According to HSE, Na3P7 [R3c] has a computed minimum direct energy gap of 2.64 eV.